Calculated properties

Crystal, System, Method, Remark, Energy change on moving the solute from a substitutional site in bulk Ru to the segregation site [eV]
"F at the [1-100](11-21) STGB in hcp Ru (tilt axis [1-100], boundary plane (11-21))", "replacing ruthenium 0.7 Å from the grain-boundary plane, one solute atom for every 0.84 nm²", DFT (r2SCAN), this method missed its lab check, -1.14